DFT results

At the r2SCAN ΔSCF on r2SCAN+rVV10 geometries level, a surface Ir atom (bonded to 9 Ir, and to C and Al of the adsorbate; 0.2 Å above the adsorbate-free surface's top heavy atom; one of 2 alike) beside intact adsorbed AlEt3 on clean Ir(111) (areal coverage of 0.98 per square nanometer) (remark: its lab check passed, but had no case like this; partly dissociated, with a bond stretched by over 18%) shows a core-level Ir 4f7/2 binding energy (from the Fermi level, calibrated to one measured line) of 60.58 eV, a core-level Ir 4f7/2 binding-energy shift (relative to the substrate's own line) of -0.23 eV, an initial-state part of the Ir 4f7/2 shift (relative to the substrate's own line) of -0.43 eV and a final-state (screening) part of the Ir 4f7/2 shift (relative to the substrate's own line) of 0.20 eV.